Formula  Symmetry  Functional  Average electron effective mass [m_0]
PbAl$_{2}$S$_{4}$  Cccm  r²SCAN  0.72